Calculated properties

compound	functional	density of states within about 0.2 eV of the Fermi energy [states/eV per atom]
δ-NbN	DFT-r2SCAN	0.475